Computed values

| Compound | Functional | Remark | E_ads(step foot) relative to the gas-phase atom (negative = exothermic) [eV] |
|---|---|---|---|
| Bi monomer at a close-packed step on Pt(100) | PBEsol | the same calculation in r2SCAN+rVV10 missed its lab check on metal adatoms | -5.531 |
| Sb monomer at a close-packed step on Ni(100) | r2SCAN+rVV10 | not checked against measurements | -5.041 |
| single Ag adatom at an A step (with a square microfacet) of Rh(111) | RPBE | the same calculation in r2SCAN+rVV10 missed its lab check on metal adatoms | -2.435 |